Computed values

Within rev-vdW-DF2, the band of the bend of CH bonded to two C and Ru (mixed with the C-C stretch of CH bonded to two C and Ru; the 2nd highest in wavenumber of 6 such; one mode per cell) at the reacting site after the step Ru(EtCp)2 → C14H17Ru* + H* (Ru(EtCp)2 dissociates at a C-H bond of an ethyl's CH3) on p(2×2)-O on Ir(111) at a quarter monolayer in fcc hollows (supercell cross-section 1.0 nm²) (remark: not checked against measurements; the product may have lower forms) is found to have an infrared intensity (per cell, field normal to the surface) of 0.1 km/mol.

Within GGA-PBEsol, the band of the O-H stretch of hydrogen-bonded OH bonded to Hf (mixed with the O-H stretch of weakly hydrogen-bonded OH bonded to Si; one mode per cell) at the reacting site after the step O-HfBr3* + H2O → O-HfBr2(OH)* + HBr (earlier: HfBr4 binds at O-H and loses Br as HBr) on low-cristobalite SiO2(101) (single-silanol coverage: 4.9 nm⁻²) (supercell cross-section 1.6 nm²) (remark: not checked against measurements; the product may have lower forms; rough, from few k-points) is found to have an infrared intensity (per cell, summed over both in-plane directions) of 1900 km/mol.

Within rev-vdW-DF2, the band of the symmetric Si-N stretch of NH bonded to two Si (mixed with the motion of the slab's own bonds; one mode per cell) at the reacting site after the step N-H* + SiCl4 → N-SiCl3* + HCl on (0001) surface of β-Si3N4 bearing 6.0 NH2 and 6.0 NH per square nanometer (supercell cross-section 1.5 nm²) (remark: not checked against measurements; the product may have lower forms; less sure, as it couples to atoms that were held) is found to have an infrared intensity (per cell, field normal to the surface) of 11 km/mol.

Within rev-vdW-DF2, the band of the C-H stretch of CH3 bonded to N (the lower in wavenumber of 2 such; one mode per cell) at the reacting site after the step Ge-H* + Hf(NEtMe)4 → Ge-NEtMe* + HfH(NEtMe)3 on Ge(100)-(2×1), with one H on each dimer atom (1.3 nm² cell) (remark: not checked against measurements; the product may have lower forms) is found to have an infrared intensity (per cell, field normal to the surface) of 11 km/mol.

Within GGA-PBEsol, the band of the rock of CH3 bonded to Al (mixed with the rock of CH3 bonded to Ga; the highest in wavenumber of 4 such; one mode per cell) at the reacting site before the step AlMe2* → AlMe* + Me* (earlier: AlMe3 monomer dissociates at its bond to Me) on bare amorphous InGaZnO4 (1.2 nm² cell) (remark: not checked against measurements; one small patch, and a learned potential made the glass; rough, from few k-points) is found to have an infrared intensity (per cell, summed over both in-plane directions) of 110 km/mol.

Within GGA-PBEsol, the band of the Ge-H stretch of GeH2 bonded to Ge (one mode per cell) at the reacting site after the step Ge2H6(g) → Ge2H5* + H* (at the two atoms of one dimer (bare Ge and bare Ge)) on clean Si(001)-(2×1) surface (supercell cross-section 2.4 nm²) (remark: not checked against measurements; the product may have lower forms; rough, from few k-points) is found to have an infrared intensity (per cell, summed over both in-plane directions) of 84 km/mol.

Within rev-vdW-DF2, the band of the up-and-down vibration of H bonded to three Mo (mixed with the in-plane vibration of H bonded to three Mo; one mode per cell) at the reacting site before the step OMe* + H* → MeOH (earlier: MeOH dissociates at a bond to H) on clean Mo(110) (supercell cross-section 1.1 nm²) (remark: not checked against measurements) is found to have an infrared intensity (per cell, field normal to the surface) of 0.5 km/mol.

The band of the symmetric Ru-Mo stretch of Mo bonded to two Cl and four Ru (mixed with the symmetric Mo-Cl stretch of Cl bonded to Mo and Ru; one mode per cell) at the reacting site after the step MoCl3* → MoCl2* + Cl* (earlier: MoCl5 dissociates at its bond to Cl, then the fragment gives Cl to the face) on clean Ru(0001) (supercell cross-section 1.0 nm²) was studied in r²SCAN+rVV10 (remark: not checked against measurements; other bonds also changed, which the equation doesn't show; the product may have lower forms), where its infrared intensity (per cell, field normal to the surface) equals 4.7 km/mol.

The band of the antisymmetric Mo-F stretch of F bonded to Mo (mixed with the bend of OH bonded to two Al; the higher in wavenumber of 2 such; 2 modes per cell) at the reacting site after the step O-H* + MoF6 → O-MoF5* + HF on hydroxylated α-Al2O3(0001) surface with 15.3 bridging OH groups per nm² (supercell cross-section 1.4 nm²) was studied in GGA-PBEsol (remark: not checked against measurements; the product may have lower forms; less sure, as it couples to atoms that were held), where its infrared intensity (per cell, field normal to the surface) equals 5.9 km/mol.

The band of the bend of OH bonded to two Hf (the higher in wavenumber of 2 such; one mode per cell) at the reacting site after the step O-H* + SiMe3(NMe2) → O-SiMe3* + HNMe2 on amorphous HfO2 with 6.7 OH per nm² (1.2 nm² cell) was studied in rev-vdW-DF2 (remark: not checked against measurements; one small patch, and a learned potential made the glass; the product may have lower forms), where its infrared intensity (per cell, field normal to the surface) equals 7.7 km/mol.

The band of the symmetric Co-O stretch of O bonded to three Co and Mo (mixed with the Mo-O stretch of O bonded to three Co and Mo; one mode per cell) at the reacting site after the step MoOCl4 → MoOCl3* + Cl* on bare Co(0001) (0.8 nm² cell) was studied in rev-vdW-DF2 (remark: not checked against measurements; the product may have lower forms), where its infrared intensity (per cell, field normal to the surface) equals 0.5 km/mol.

The band of the rock of CH3 bonded to C (mixed with the rock of CH3 bonded to N; the higher in wavenumber of 2 such; 2 modes per cell) at the reacting site after the step N-H* + Hf(NEtMe)4 → N-Hf(NEtMe)3* + HNEtMe on AlN(10-10) with NH2 and H coadsorbed one per site on all first-layer Al and N atoms respectively (supercell cross-section 0.9 nm²) was studied in GGA-PBEsol (remark: not checked against measurements; the product may have lower forms; rough, from few k-points), where its infrared intensity (per cell, summed over both in-plane directions) equals 75 km/mol.

The band of the symmetric C-H stretch of CH3 bonded to Si (3 modes per cell) at the reacting site after the step O-H* + SiMe3(NMe2) → O-SiMe3* + HNMe2 on GaAs(110) with OH and H coadsorbed one per site on all first-layer Ga and As atoms respectively (supercell cross-section 1.4 nm²) was studied in rev-vdW-DF2 (remark: not checked against measurements; the product may have lower forms), where its infrared intensity (per cell, field normal to the surface) equals 1.0 km/mol.

The band of the antisymmetric Si-O stretch of O bonded to two Si (one mode per cell) at the reacting site after the step O-H* + SiMe3(NMe2) → O-SiMe3* + HNMe2 on Si0.5Ge0.5(100) with OH at each dimer's Si site and H at its Ge site, arranged on alternate sides of the dimer row (supercell cross-section 1.2 nm²) was studied in GGA-PBEsol (remark: not checked against measurements; one random arrangement of the alloy; the product may have lower forms; rough, from few k-points), where its infrared intensity (per cell, summed over both in-plane directions) equals 410 km/mol.